Simulation summary

When the reaction [C6H5N]H* + HfCl4 → [C6H5N]HfCl3* + HCl at a full inhibitor layer of aniline (bound by aniline → C6H6N* + ½ H2; 4.5 per nm²), less one molecule per cell, on pristine TiN(100) (in-plane cell area 1.78 nm², pressure of the gas 10 Pa) is calculated with transition-state theory on r2SCAN+rVV10 (remark: not checked against measurements; from a constrained structure, not a true saddle; the products lie above the transition state; with estimated vibrations), the log10 of the net rate per site in s⁻¹, ignoring competing reactions (150 °C) is -8.5, the log10 of the net rate per site in s⁻¹, ignoring competing reactions (250 °C) is -6.6 and the log10 of the net rate per site in s⁻¹, ignoring competing reactions (350 °C) is -5.2.

When the reaction Ru(EtCp)2 → C14H17Ru* + H* (by C-H scission; Ru(EtCp)2 = bis(ethylcyclopentadienyl)ruthenium) at a full inhibitor layer of butanethiol (bound by BuSH → C4H9* + S* + ½ H2; 2.7 per nm²), less one molecule per cell, on clean W(110) (in-plane cell area 1.48 nm², pressure of the gas 10 Pa) is calculated with transition-state theory on optB88-vdW//r2SCAN+rVV10 (remark: not checked against measurements; a spectator ligand has slipped on or left its metal; assumes that the H is carried off; no path to this product was searched; with estimated vibrations), the log10 of the net rate per site in s⁻¹, ignoring competing reactions (150 °C) is -0.9, the log10 of the net rate per site in s⁻¹, ignoring competing reactions (250 °C) is 1.7 and the log10 of the net rate per site in s⁻¹, ignoring competing reactions (350 °C) is 3.4.

When the reaction O-H* + SiPh(OMe)3 → O-SiPh(OMe)2* + MeOH (SiPh(OMe)3 = trimethoxy(phenyl)silane) on methylated amorphous SiO2 (a model of SiOCH), with 2.8 Si-CH3 and 1.4 OH per nm² (1.45 nm² cell, gas at 10 Pa) is calculated with transition-state theory on ωB97M-V//r2SCAN+rVV10 (remark: r2SCAN+rVV10 missed its lab check on sticking probabilities; one patch of a glass that a learned potential made; the slab may have a lower form), the log10 of the net rate per site in s⁻¹, ignoring competing reactions (150 °C) is -6.4, the log10 of the net rate per site in s⁻¹, ignoring competing reactions (250 °C) is -6.1, the log10 of the net rate per site in s⁻¹, ignoring competing reactions (350 °C) is -5.8 and the log10 of the net rate per site in s⁻¹, ignoring competing reactions (450 °C) is -5.5.

We ran transition-state theory on r2SCAN+rVV10 on the reaction RuO4 → RuO3* + O* at a full inhibitor layer of bis(dimethylamino)dimethylsilane (bound by SiMe2(NMe2)2 → SiC6H17N2* + ½ H2; 1.9 per nm²) on clean Ru(0001) (in-plane cell area 1.57 nm², pressure of the gas 10 Pa) (remark: not checked against measurements; from a constrained structure, not a true saddle; other bonds change too; the adsorbed precursor is ionized, so this holds only at about one per cell; the inhibitors move aside, over an unknown barrier; with estimated vibrations) and found that its log10 of the net rate per site in s⁻¹, ignoring competing reactions (150 °C) is 4.3, its log10 of the net rate per site in s⁻¹, ignoring competing reactions (250 °C) is 4.3 and its log10 of the net rate per site in s⁻¹, ignoring competing reactions (350 °C) is 4.2.

We ran transition-state theory on HSE06-D3(BJ)//r2SCAN+rVV10 on the reaction Mo(CO)6 → Mo(CO)5* + CO at a full inhibitor layer of aniline (bound by aniline + OH* → C6H6N* + H2O; 4.5 per nm²), less one molecule per cell, on non-crystalline Al2O3 with 7.2 surface OH groups per square nanometer (in-plane cell area 1.11 nm², pressure of the gas 10 Pa) (remark: not checked against measurements; no saddle was found; one patch of a glass that a learned potential made; the products lie above the transition state; the slab has a lower form; with estimated vibrations) and found that its log10 of the net rate per site in s⁻¹, ignoring competing reactions (150 °C) is -24.6, its log10 of the net rate per site in s⁻¹, ignoring competing reactions (250 °C) is -19.9 and its log10 of the net rate per site in s⁻¹, ignoring competing reactions (350 °C) is -16.6.

We ran transition-state theory on HSE06-D3(BJ)//r2SCAN+rVV10 on the reaction O-H* + SiPh(OMe)3 → O-SiPh(OMe)2* + MeOH (SiPh(OMe)3 = trimethoxy(phenyl)silane) on non-crystalline HfO2 with 6.7 surface OH groups per square nanometer (in-plane cell area 1.19 nm², pressure of the gas 10 Pa) (remark: r2SCAN+rVV10 missed its lab check on sticking probabilities; includes a surface proton's move; one patch of a glass that a learned potential made; the saddle covers only part of the step) and found that its log10 of the net rate per site in s⁻¹, ignoring competing reactions (150 °C) is 4.0, its log10 of the net rate per site in s⁻¹, ignoring competing reactions (250 °C) is 4.2, its log10 of the net rate per site in s⁻¹, ignoring competing reactions (350 °C) is 3.8 and its log10 of the net rate per site in s⁻¹, ignoring competing reactions (450 °C) is 2.9.

We ran transition-state theory on optB88-vdW//r2SCAN+rVV10 on the reaction Mo(NtBu)2(NMe2)2 → Mo(NtBu)(NMe2)2* + NtBu* (Mo(NtBu)2(NMe2)2 = bis(tert-butylimido)bis(dimethylamido)molybdenum) on clean Mo(110) (in-plane cell area 1.54 nm², pressure of the gas 10 Pa) (remark: r2SCAN+rVV10 missed its lab check on sticking probabilities) and found that its log10 of the net rate per site in s⁻¹, ignoring competing reactions (150 °C) is 4.2, its log10 of the net rate per site in s⁻¹, ignoring competing reactions (250 °C) is 4.1, its log10 of the net rate per site in s⁻¹, ignoring competing reactions (350 °C) is 4.1 and its log10 of the net rate per site in s⁻¹, ignoring competing reactions (450 °C) is 4.0.

When the reaction [C5H8O2]H* + RuO4 → [C5H8O2]ORuO2(OH)* at a full inhibitor layer of pivalic acid (bound by tBuCOOH + NH2* → C5H9O2* + NH3; 3.4 per nm²) on a-Si3N4 with 4.3 NH2/nm² and 4.3 NH/nm² (in-plane cell area 1.16 nm², pressure of the gas 10 Pa) is calculated with transition-state theory on HSE06-D3(BJ)//r2SCAN+rVV10 (remark: not checked against measurements; an unconfirmed saddle; its edge-sharing tetrahedra may be unusually reactive; its electronic state is in doubt; one patch of a glass that a learned potential made; the slab has a lower form; with estimated vibrations), the log10 of the net rate per site in s⁻¹, ignoring competing reactions (150 °C) is -8.7, the log10 of the net rate per site in s⁻¹, ignoring competing reactions (250 °C) is -6.9 and the log10 of the net rate per site in s⁻¹, ignoring competing reactions (350 °C) is -5.7.

We ran transition-state theory on r2SCAN+rVV10 on the reaction Ru(EtCp)2 → C14H17Ru* + H* (by C-H scission, and then H2O leaves to the gas; Ru(EtCp)2 = bis(ethylcyclopentadienyl)ruthenium) at a full inhibitor layer of acetic acid (bound by AcOH + OH* → C2H3O2* + H2O; 5.6 per nm²), less one molecule per cell, on Cu2O(100) model of the Cu native oxide, with 5.6 bridging OH sites per nm² (in-plane cell area 1.43 nm², pressure of the gas 10 Pa) (remark: not checked against measurements; with estimated vibrations) and found that its log10 of the net rate per site in s⁻¹, ignoring competing reactions (150 °C) is -11.9, its log10 of the net rate per site in s⁻¹, ignoring competing reactions (250 °C) is -9.2 and its log10 of the net rate per site in s⁻¹, ignoring competing reactions (350 °C) is -7.7.

We ran transition-state theory on optB88-vdW//r2SCAN+rVV10 on the reaction Ru(tmm)(CO)3 → Ru(tmm)(CO)2* + CO* (Ru(tmm)(CO)3 = tricarbonyl(trimethylenemethane)ruthenium) at a full inhibitor layer of 3-hexyne (bound by hexyne → C6H9* + H*; 2.6 per nm²) on clean C54-TiSi2(001) (in-plane cell area 1.57 nm², pressure of the gas 10 Pa) (remark: not checked against measurements; an unconfirmed saddle; the product can fall back, so it assumes a further step that takes 1 s; the slab has a lower form; with estimated vibrations) and found that its log10 of the net rate per site in s⁻¹, ignoring competing reactions (150 °C) is -16.1, its log10 of the net rate per site in s⁻¹, ignoring competing reactions (250 °C) is -16.0 and its log10 of the net rate per site in s⁻¹, ignoring competing reactions (350 °C) is -15.8.

We ran transition-state theory on ωB97M-V//r2SCAN+rVV10 on the reaction [C6H5N]H* + Hf(NMe2)4 → [C6H5N]Hf(NMe2)3* + HNMe2 (Hf(NMe2)4 = tetrakis(dimethylamido)hafnium) at a full inhibitor layer of aniline (bound by aniline + OH* → C6H6N* + H2O; 3.9 per nm²) on non-crystalline Ta2O5 with 4.7 surface OH groups per square nanometer (in-plane cell area 1.27 nm², pressure of the gas 10 Pa) (remark: not checked against measurements; from a constrained structure, not a true saddle; one patch of a glass that a learned potential made; the slab has a lower form; with estimated vibrations) and found that its log10 of the net rate per site in s⁻¹, ignoring competing reactions (150 °C) is -12.9, its log10 of the net rate per site in s⁻¹, ignoring competing reactions (250 °C) is -11.7 and its log10 of the net rate per site in s⁻¹, ignoring competing reactions (350 °C) is -10.9.

When the reaction O-H* + MoF6 → O-MoF5* + HF on amorphous Si2N2O substrate exposing 1.7 NH2, 3.4 OH and 3.4 NH sites per square nanometer (in-plane cell area 1.18 nm², pressure of the gas 10 Pa) is calculated with transition-state theory on HSE06-D3(BJ)//r2SCAN+rVV10 (remark: r2SCAN+rVV10 missed its lab check on sticking probabilities; includes a surface proton's move; its edge-sharing tetrahedra may be unusually reactive; one patch of a glass that a learned potential made; the slab has a lower form), the log10 of the net rate per site in s⁻¹, ignoring competing reactions (150 °C) is 2.7, the log10 of the net rate per site in s⁻¹, ignoring competing reactions (250 °C) is 1.9, the log10 of the net rate per site in s⁻¹, ignoring competing reactions (350 °C) is 1.4 and the log10 of the net rate per site in s⁻¹, ignoring competing reactions (450 °C) is 1.0.